DFT-r2SCAN gives SrGeSeO6 [No. 163] a ratio of bulk modulus to shear modulus of 1.95, a longitudinal elastic wave velocity (v_l) of 6.44 km/s, a speed of sound (transverse waves) of 3.56 km/s, an average speed of sound of 3.96 km/s, a Debye temperature (Θ_D) of 507 K and a minimum lattice thermal conductivity of 1.4 W m⁻¹ K⁻¹.